First-principles data

Calculations on the P_Si defect coordinated to 2 Ti and 2 Si at site 2 in plane 1 of Si/a-Ti0.50Si0.50 junction sample 10 with DFT-r2SCAN yield a volume added by the dopant of -5.20 Å³, an energy left once the dopant is taken out of 0.0010 eV and a volume change left once the dopant is taken out, in size of 0.045 Å³.

With DFT-r2SCAN, we obtain for B for Si in plane 2 (site 1, with 1 Ti and 4 Si as neighbours) at a contact of amorphous Ti0.50Si0.50 on Si, sample 11 a volume added by the dopant of -15.5 Å³, an energy left once the dopant is taken out of 0.00056 eV and a volume change left once the dopant is taken out, in size of 0.096 Å³.

With DFT-r2SCAN, we obtain for the Al-on-Si defect in atomic layer 3 (site 1, next to 4 Si atoms) of the Si/amorphous Ti0.50Si0.50 junction, sample 14 (remark: the film changed) a volume added by the dopant of 6.08 Å³, an energy left once the dopant is taken out of -0.086 eV and a volume change left once the dopant is taken out, in size of 4.4 Å³.

With DFT-r2SCAN, we obtain for the In-for-Si substitution in layer 2 of a-Ti0.33(Si,Ge)0.67/Si0.5Ge0.5 interface sample 4 (site 1, NN: 1 Ge + 3 Si) a volume added by the dopant of 8.11 Å³, an energy left once the dopant is taken out of 0.00066 eV and a volume change left once the dopant is taken out, in size of 0.15 Å³.